Crystal & Space group & Case & Theory & Remark & Result & measured \\
\hline
GaAg$_2$BS$_4$ (100) surface & I-4 & slab thickness = 8.2 Å & HISS & - & electron affinity 3.63 eV & - \\
Rh4Ni & R-3m & (0001) surface, 10.7 Å film & GGA-PBEsol & - & surface energy 2.51 J/m2 & - \\
PtIn2 & Fm-3m & Ga substituting for In, 2.5% Ga & r²SCAN & - & lattice constant a 6.394 Å; mean distance from the doped site to its 4 nearest neighbours 2.652 Å; change in volume per atom -0.450 % & - \\
lanthanum copper oxide (LaCuO$_3$) & P2$_1$/c & V$_{\mathrm{Cu}}$[0], 40-atom supercell, elemental reference states & SevenNet-0+D3(BJ) (machine-learned potential) & - & formation energy 2.92 eV & - \\
lanthanum yttrium lutetium oxide (LaY$_4$LuO$_9$) & Cm & - & r²SCAN & - & lattice constant a 13.97 Å; lattice constant b 3.523 Å; lattice constant c 8.675 Å & - \\
Fe5Co3Pt2 & P4/mmm & - & GGA-PBEsol & - & volume 12.0 Å³/atom & - \\
Ti$_5$GeSi$_2$ & Fmmm & - & GGA-PBEsol & doubtful: it relaxed to a cell whose proportions differ from the given one's by over 8% & density of states within about 0.4 eV of the Fermi level 0.999 states/eV per atom & - \\
Mg-Ir-Cu compound Mg$_3$IrCu & Cmcm & (100) surface plane, slab thickness = 6.7 Å & r²SCAN & doubtful: the cell's symmetry or starting geometry may have kept it from a lower structure & density of states within about 0.2 eV of the Fermi level 0.442 states/eV per atom & - \\
Rh-Pd compound Rh$_2$Pd$_3$ & R-3m & (0001) surface plane, slab thickness = 11.1 Å & HSE & - & density of states within about 0.2 eV of the Fermi level 1.294 states/eV per atom & - \\
L12 Ir$_3$Sc & Pm-3m & Hf$_{\mathrm{Sc}}$, 1/8 substitution & GGA-PBEsol & - & substitution energy -0.66 eV & - \\
mercury selenide (HgSe) & Pmmn & (100) surface plane, slab thickness = 4.3 Å & HSE & - & calculated smallest direct gap 2.090 eV & bulk HgSe (F-43m): band gap 0.0 eV (zero-gap material) \\
Ta-W-Ru compound Ta$_6$W$_5$Ru & Immm & (001) surface plane, slab thickness = 20.3 Å & r²SCAN & - & surface energy 3.25 J/m2 & - \\
Rh-Co-Al compound Rh$_3$CoAl$_4$ & P4/mmm & Zn$_{\mathrm{Al}}$ (8-fold site), 1/16 substitution & r²SCAN & - & density of states within about 0.4 eV of the Fermi level 0.231 states/eV per atom; spin polarisation near the Fermi level 20.41 %; net spin moment of the cell 1.557 μB; largest spin moment on one atom 0.613 μB & - \\
V-Al-Sn compound V$_6$AlSn & Pm-3 & - & r2SCAN+SOC & doubtful: the average over energy may be far from the value at the Fermi level itself, and can even change the other way & density of states within about 0.4 eV of the Fermi level 1.363 states/eV per atom & - \\
Zr-Ir compound Zr$_5$Ir$_3$ & P6$_3$/mcm & Au$_{\mathrm{Ir}}$, dopant: Au, 8.33% & HISS & - & density of states within about 0.4 eV of the Fermi level 0.649 states/eV per atom & - \\
MgAg2GeSe4 & C2 & - & PBE0 & - & median energy of the optical transitions 6.517 eV & - \\